First-principles data

With DFT (LDA), we obtain for monoclinic CeYCo₄Si₄ (C2/m, #12) (biaxially strained by -1% in the (001) plane) (remark: doubtful) a DOS near EF (about ±0.2 eV) of 0.857 states/eV per atom.
Calculations on cubic LaAg (Pm3̄m, #221) with DFT (LDA) yield a DOS near EF (about ±0.2 eV) of 1.077 states/eV per atom and an average Fermi velocity of 4.728 10⁵ m/s.
With DFT (LDA), we obtain for tetragonal Ti₂HgC₂ (P4mm, #99) (same cell size and shape as Ti₂HgN₂) (remark: doubtful) a DOS near EF (about ±0.2 eV) of 0.265 states/eV per atom.
Calculations on trigonal PbSiGe₂ (P3m1, #156) (biaxially strained by -3% in the (112̄0) plane) with DFT-PBEsol yield a DOS near EF (about ±0.2 eV) of 0.175 states/eV per atom, a strain energy Es of 14.29 meV per atom and an average in-plane stress (σxx + σyy)/2 (tensile > 0) of -2.981 GPa.
With MS2, we obtain for Sn (Pm-3m) a DOS near EF (about ±0.2 eV) of 0.548 states/eV per atom and an average Fermi velocity of 13.42 10⁵ m/s.
With DFT-PBEsol, we obtain for trigonal VMoN₂ (P3̄m1, #164) (+2.4% biaxial strain parallel to (0001), zero out-of-plane strain) a DOS near EF (about ±0.2 eV) of 0.497 states/eV per atom, an average Fermi velocity of 4.649 10⁵ m/s, a strain energy Es of 25.27 meV per atom and an average in-plane stress (σxx + σyy)/2 (tensile > 0) of 17.74 GPa.
Calculations on hexagonal HfNbN₂ (P6̄m2, #187) (pressure: 10 GPa) with DFT-PBEsol yield a DOS near EF (about ±0.2 eV) of 0.322 states/eV per atom and an average Fermi velocity of 4.879 10⁵ m/s.
Calculations on rhombohedral ordered Sn₀.₁₂₅Ge₀.₇₅Si₀.₁₂₅ (R3m, #160) (biaxially strained by -1% in the (112̄0) plane) with GFN1-xTB (tight binding) yield a DOS near EF (about ±0.2 eV) of 0.055 states/eV per atom, a strain energy Es of 1.788 meV per atom and an average in-plane stress (σxx + σyy)/2 (tensile > 0) of -1.073 GPa.
Calculations on Heusler LuCu2In (Fm-3m) with DFT (r2SCAN) yield a DOS near EF (about ±0.2 eV) of 0.314 states/eV per atom and an average Fermi velocity of 7.348 10⁵ m/s.
With optB88-vdW, we obtain for trigonal ordered Sn₀.₅Ge₂.₅C (P3m1, #156) a DOS near EF (about ±0.2 eV) of 0.395 states/eV per atom.
Calculations on ScRuP (P-62m) (-1% biaxial strain in the (0001) plane) with DFT-PBE yield a DOS near EF (about ±0.2 eV) of 0.330 states/eV per atom, a strain energy Es of 3.300 meV per atom and an average in-plane stress (σxx + σyy)/2 (tensile > 0) of -3.399 GPa.
Calculations on an ultrathin sheet of FeSe with DFT-PBEsol (remark: doubtful) yield a DOS near EF (about ±0.2 eV) of 0.680 states/eV per atom.
Calculations on PtCu3 (Pm-3m) (on the lattice of PtNi3) with DFT-PBE yield a DOS near EF (about ±0.2 eV) of 0.426 states/eV per atom.
With PW91, we obtain for rhombohedral RuIrSi₄ (R3̄m, #166) a DOS near EF (about ±0.2 eV) of 0.405 states/eV per atom.
With DFT-PBEsol, we obtain for zinc blende TaC a DOS near EF (about ±0.2 eV) of 0.357 states/eV per atom and an average Fermi velocity of 7.009 10⁵ m/s.
Calculations on fluorite-type AuAl₂ with DFT-PBE yield a DOS near EF (about ±0.2 eV) of 0.294 states/eV per atom and an average Fermi velocity of 11.25 10⁵ m/s.
Calculations on Ni3Cu (Cmmm) with DFT-PBE yield a DOS near EF (about ±0.2 eV) of 1.278 states/eV per atom, an average Fermi velocity of 2.364 10⁵ m/s, a spin polarisation of the electronic states near the Fermi level of -64.15 % and a max. atomic spin moment ms of 0.524 μB.
Calculations on rhombohedral ordered Hf₀.₅Zr₀.₅ (R3̄m, #166) with DFT (LDA) yield a DOS near EF (about ±0.2 eV) of 1.377 states/eV per atom, an average Fermi velocity of 4.997 10⁵ m/s and a ΔE (vs. P6̄m2 phase) of 45.42 meV per atom.
With DFT-PBEsol, we obtain for hexagonal LaOs₃Pb₂ (P6/mmm, #191) (pressure: 3 GPa) a DOS near EF (about ±0.2 eV) of 1.268 states/eV per atom.
With MS2, we obtain for trigonal YbReMnSb₂ (P3m1, #156) (remark: 4f moments left out) a DOS near EF (about ±0.2 eV) of 0.470 states/eV per atom, a spin polarisation of the electronic states near the Fermi level of 36.65 % and a max. atomic spin moment ms of 3.231 μB.
With revPBE, we obtain for monoclinic Ag₃Cu₃Sn₂ (Pm, #6) (biaxially strained by +1.5% in the (001) plane) a DOS near EF (about ±0.2 eV) of 0.302 states/eV per atom and an average in-plane stress (σxx + σyy)/2 (tensile > 0) of 2.012 GPa.
Calculations on NbMoNi4Al2 (P4/mmm) with DFT-PBEsol yield a DOS near EF (about ±0.2 eV) of 0.605 states/eV per atom.
Calculations on tetragonal ordered Ta₀.₅Nb₀.₅C (P4/mmm, #123) with DFT-PBEsol yield a DOS near EF (about ±0.2 eV) of 0.332 states/eV per atom, an average Fermi velocity of 8.660 10⁵ m/s, an arithmetic mean of the Voigt and Reuss shear moduli of 209.2 GPa, a VRH Young's modulus of 519.0 GPa, an elastic tensor component C11 of 593.7 GPa and an elastic tensor component C12 of 253.0 GPa.
Calculations on tetragonal K₂AgF₄ (I4/mmm, #139) with DFT-PBEsol yield a DOS near EF (about ±0.2 eV) of 0.396 states/eV per atom.
Calculations on orthorhombic ordered Nb₀.₅Ta₀.₅Si (Pmmm, #47) with DFT (LDA) yield a DOS near EF (about ±0.2 eV) of 0.472 states/eV per atom and an average Fermi velocity of 7.331 10⁵ m/s.
As measured, W (Im-3m) has a shear modulus of 150 GPa (approximate), a Young's modulus of 415 GPa (bcc), a C11 of 501 GPa (bcc, single crystal, 298 K) and a C12 of 206 GPa (single crystal). With DFT-PBEsol, we obtain for bcc W a DOS near EF (about ±0.2 eV) of 0.454 states/eV per atom, an average Fermi velocity of 8.375 10⁵ m/s, an arithmetic mean of the Voigt and Reuss shear moduli of 157.0 GPa, a VRH Young's modulus of 407.4 GPa, an elastic tensor component C11 of 567.9 GPa and an elastic tensor component C12 of 218.9 GPa.
Calculations on cubic ordered Mo₀.₂₅W₀.₇₅ (Fm3̄m, #225) (biaxially strained by -2% in the (001) plane) with optB88-vdW (remark: doubtful: the k-mesh, or the interpolation on it, may be too coarse) yield a DOS near EF (about ±0.2 eV) of 0.515 states/eV per atom and an average Fermi velocity of 5.316 10⁵ m/s.
With DFT (r2SCAN), we obtain for PdNiGeSi (Pm) a DOS near EF (about ±0.2 eV) of 0.239 states/eV per atom.
With DFT (r2SCAN), we obtain for tetragonal WCo₃PtNi₃ (P4̄m2, #115) a DOS near EF (about ±0.2 eV) of 0.776 states/eV per atom, a spin polarisation of the electronic states near the Fermi level of -46.23 % and a max. atomic spin moment ms of 1.475 μB.
Calculations on rhombohedral Ti₄HfCN₄ (R3m, #160) with DFT-PBEsol yield a DOS near EF (about ±0.2 eV) of 0.351 states/eV per atom.
With DFT-PBE, we obtain for hexagonal MnOsSn (P6₃/mmc, #194) a DOS near EF (about ±0.2 eV) of 0.845 states/eV per atom, a spin polarisation of the electronic states near the Fermi level of 13.44 % and a max. atomic spin moment ms of 3.124 μB.
Calculations on orthorhombic TiMoAl₄ (F222, #22) with DFT (LDA) yield a DOS near EF (about ±0.2 eV) of 1.154 states/eV per atom and a max. atomic spin moment ms of 0.000 μB.